Computed values

[LAK on r2SCAN geometries] indium gallium oxide (amorphous, 1 In per 1 Ga), O atom (bonded to 2 In and 2 Ga; 2.65 Å from the defect) at an O vacancy with one H 4.3 Å away (charge -1; as H on metal; the missing O was bonded to 1 In and 2 Ga; the metals nearest to the vacant site are Ga at 1.6 Å, Ga at 1.7 Å, In at 1.8 Å, Ga at 2.7 Å and Ga at 4.2 Å) (remark: such values missed their lab check; a learned potential made the glass; metals trap two of the electrons, and in HSE06 such forms are almost never as stable as charge +1): quadrupole coupling C_Q of ¹⁷O = 2.23 MHz
[rev-vdW-DF2] CH2OH adsorbed on Rh(211) precovered with 1.7 (EtCp) per nm², 1.78 nm² cell (remark: this method missed its lab check on clean surfaces): formation energy (against CH4(g), H2O(g) and H2(g)) = 0.64 eV
[r2SCAN+rVV10//rev-vdW-DF2] AlH2(CH3) on Al-terminated ZrAl3(110) with the ZrAl₃-type (D0₂₃) structure (remark: the same calculation in rev-vdW-DF2 missed its lab check): adsorption energy (negative if bound) = -2.47 eV, formation energy (against Al(s), CH4(g) and H2(g)) = -0.72 eV
[PBEsol on r2SCAN geometries] hydroxylated monoclinic HfO2(-111) surface (terminal OH 2.3 nm⁻², bridging OH 2.3 nm⁻²) after OH-to-F substitution of 3.1 nm⁻², recoil ejection of Hf from the surface, Hf kicked along the outward surface normal, bonded by 6 Hf-O and 1 Hf-F bonds, 2.01 Å beneath the topmost atom, 1.31 nm² supercell, T = 0 K (remark: not checked against measurements): frozen-atom removal energy (to take neutral Hf far away with every atom frozen) = 25.30 eV
[LC-ωPBE-D3(BJ)/SMD//B3LYP-D4] Si–Ge bond cleavage in Si(GeH3)2(OH)-GeH3 (a cluster model of SiGe) by aqueous F⁻ in the presence of NH4⁺, microsolvated by 3 additional H2O, c(preassociated etchant) = 1 mol/L, associative path (remark: this method missed its lab check; the change with temperature is unreliable; ωB97M-V's barriers for Ge and SiGe are far above those from measured etch rates): log10 of the Eyring rate per bond in s⁻¹ (80 °C, 1 mol/L of preassociated etchant) = 1.3
[HSE] nitrogen vacancy near the interface of (0001)-oriented GaN with HfO2, 3.5 Å deep in GaN from interface 2, the N-polar (000-1) face of GaN in contact with HfO2, 4-fold Ga coordinated (remark: one site in one model; this method missed its lab check): transition level above valence band of GaN (+3/+1) = 0.79 eV, transition level below conduction band of GaN (+3/+1) = 2.42 eV, transition level above valence band of amorphous HfO2 (+3/+1) = 1.43 eV, transition level below conduction band of amorphous HfO2 (+3/+1) = 4.12 eV, transition level above valence band of GaN (+1/-1) = 3.15 eV, transition level below conduction band of GaN (+1/-1) = 0.06 eV
[CCSD(T)//ωB97X-D3(BJ)] gas-phase dissociative electron attachment e⁻ + Sc(SiMe3)Cl2 → Sc(SiMe3)Cl⁻ + Cl (remark: not checked against measurements; a ground state's spin is unsure): thermochemical threshold energy at 0 K = 4.08 eV
[r²SCAN] NiAl intermetallic (Pm-3m), tensile loading in the [210] direction, uniaxial stress state: distance between the Ni-Ni neighbours that the load stretches most (at 12.5% tensile strain) = 3.281 Å, distance between the Ni-Ni neighbours that the load stretches most (at 15% tensile strain) = 3.364 Å, distance between the Ni-Ni neighbours that the load stretches most (at 17.5% tensile strain) = 3.446 Å, distance between the Ni-Ni neighbours that the load stretches most (at 20% tensile strain) = 3.528 Å, distance between the Ni-Ni neighbours that the load stretches most (at 22.5% tensile strain) = 3.600 Å, distance between the Ni-Ni neighbours that the load stretches most (at 25% tensile strain) = 3.671 Å